Simulation summary

| formula | system | functional | remark | result |
|---|---|---|---|---|
| pristine Rh(111) | ordered monolayer of the phosphonic acid C12H24F3O3P (R-PO(OH)2 → RPO3H* + ½ H2, R = 12,12,12-trifluorododecyl), grafting density 4.02 molecules/nm², 1 per simulation cell | rev-vdW-DF2 | this kind of calculation missed its lab check; such changes were mostly too negative | change in work function on coating -0.70 eV |
| bare NiAl(110) | ordered monolayer of the phosphonic acid C12H27O3P (R-PO(OH)2 → RPO3* + H2, R = dodecyl), 3.46 molecules per nm², 2 per cell | BEEF-vdW on rev-vdW-DF2 geometries | this kind of calculation missed its lab check; such changes were mostly too negative; the molecules pull a cation off the surface, and may etch it | change in work function on coating -1.23 eV |
| (111)-oriented silicon passivated with one hydrogen atom on each topmost atom | ordered monolayer of the alkene C13H24 (Si-H* + R-CH=CH2 → Si-CH2CH2R*, R = undec-10-enyl), grafting density 5.21 molecules/nm², 2 per simulation cell | optB88-vdW on rev-vdW-DF2 geometries | this kind of calculation missed its lab check; such changes were mostly too negative | change in work function on coating (the step in the vacuum level, with no band bending) -0.57 eV |
| bare rutile GeO2(110) | ordered monolayer of the amine C12H27N (R-NH2 → RNH2*, R = dodecyl), 3.74 molecules per nm², 2 per cell | r2SCAN+rVV10 on rev-vdW-DF2 geometries | this kind of calculation missed its lab check; sensitive to the slab's thickness; such changes were mostly too negative | change in work function on coating (the step in the vacuum level, with no band bending) -3.31 eV |
| 4H-SiC(0001), with one OH on each top Si atom | ordered monolayer of the aminosilane C16H21NSi (O-H* + R-SiMe2(NMe2) → O-SiMe2R* + HNMe2, R = biphenyl-4-yl), 2.04 molecules per nm², 1 per cell | rev-vdW-DF2 | this kind of calculation missed its lab check; on the hexagonally stacked one of this polytype's two terraces; such changes were mostly too negative; the uncoated slab has two close forms, which differ in work function; the reference surface relaxed to a lower form | change in work function on coating (the step in the vacuum level, with no band bending) -0.48 eV |
| pristine Ru(10-10) | ordered monolayer of the thiol C12H26S (R-SH → RS* + ½ H2, R = dodecyl), grafting density 4.36 molecules/nm², 1 per simulation cell | optB88-vdW on rev-vdW-DF2 geometries | this kind of calculation missed its lab check; such changes were mostly too negative; noisy by about 0.05 eV | change in work function on coating -1.07 eV |
| unfunctionalized GaN(10-10) | ordered monolayer of the amine C12H27N (R-NH2 → RNH2*, R = dodecyl), grafting density 4.06 molecules/nm², 2 per simulation cell | BEEF-vdW on rev-vdW-DF2 geometries | this kind of calculation missed its lab check; such changes were mostly too negative; protons moved, so the layer isn't quite the equation's product | change in work function on coating (the step in the vacuum level, with no band bending) -1.75 eV |
| pristine Pd(111) | ordered monolayer of the phosphonic acid C10H6F17O3P (R-PO(OH)2 → RPO3H* + ½ H2, R = 1H,1H,2H,2H-perfluorodecyl), grafting density 2.54 molecules/nm², 1 per simulation cell | rev-vdW-DF2 | this kind of calculation missed its lab check; r2SCAN+rVV10's magnetism here may be an artefact; such changes were mostly too negative; without spin, though the layer may be magnetic | change in work function on coating 0.44 eV |
| hydroxylated rutile SnO2(110), with 4.7 terminal OH and 4.7 bridging OH per nm² | ordered monolayer of the silanetriol C4H12O3Si (O-H* + R-Si(OH)3 → O-Si(OH)2R* + H2O, R = butyl), 3.11 molecules per nm², 2 per cell | optB88-vdW on rev-vdW-DF2 geometries | this kind of calculation missed its lab check; sensitive to the slab's thickness; such changes were mostly too negative; the silanes aren't cross-linked; includes a rearrangement of the surface | change in work function on coating (the step in the vacuum level, with no band bending) -0.05 eV |
| unfunctionalized AlN(10-10) | ordered monolayer of the amine C8H19N (R-NH2 → RNH2*, R = octyl), grafting density 2.59 molecules/nm², 2 per simulation cell | BEEF-vdW on rev-vdW-DF2 geometries | this kind of calculation missed its lab check; such changes were mostly too negative; protons moved, so the layer isn't quite the equation's product | change in work function on coating (the step in the vacuum level, with no band bending) -0.85 eV |
| bare MgO(100) | ordered monolayer of the carboxylic acid C9H18O2 (R-COOH → RCOO* + H*, R = octyl, H* on a surface anion), 3.79 molecules per nm², 1 per cell | r2SCAN+rVV10 on rev-vdW-DF2 geometries | this kind of calculation missed its lab check; such changes were mostly too negative | change in work function on coating (the step in the vacuum level, with no band bending) 0.97 eV |
| pristine Ni(111) | ordered monolayer of the alkyne C8H6 (R-C≡CH → RCC* + ½ H2, R = phenyl), grafting density 3.21 molecules/nm², 1 per simulation cell | BEEF-vdW on rev-vdW-DF2 geometries | this kind of calculation missed its lab check; such changes were mostly too negative | change in work function on coating -1.06 eV |
| pristine Pt(111) | ordered monolayer of the carboxylic acid C13H23F3O2 (R-COOH → RCOO* + ½ H2, R = 12,12,12-trifluorododecyl), grafting density 5 molecules/nm², 1 per simulation cell | optB88-vdW on rev-vdW-DF2 geometries | this kind of calculation missed its lab check; such changes were mostly too negative; noisy by about 0.05 eV | change in work function on coating -0.27 eV |
| pristine Ta(110) | ordered monolayer of the amine C4H11N (R-NH2 → RNH2*, R = butyl), grafting density 3.72 molecules/nm², 2 per simulation cell | BEEF-vdW on rev-vdW-DF2 geometries | this kind of calculation missed its lab check; such changes were mostly too negative | change in work function on coating -2.57 eV |
| ZrO2(001) (monoclinic, clean surface) | ordered monolayer of the sulfonic acid C12H26O3S (R-SO3H → RSO3* + H*, R = dodecyl, H* on a surface anion), grafting density 3.73 molecules/nm², 1 per simulation cell | optB88-vdW on rev-vdW-DF2 geometries | this kind of calculation missed its lab check; such changes were mostly too negative; the surface may rebuild to a lower form | change in work function on coating (the step in the vacuum level, with no band bending) -0.97 eV |
| pristine Al(111) | ordered monolayer of the phosphonic acid C6H2F5O3P (R-PO(OH)2 → RPO3H* + ½ H2, R = pentafluorophenyl), grafting density 4.15 molecules/nm², 2 per simulation cell | r2SCAN+rVV10 on rev-vdW-DF2 geometries | this kind of calculation missed its lab check; such changes were mostly too negative; a thicker slab binds a little more weakly | change in work function on coating -0.43 eV |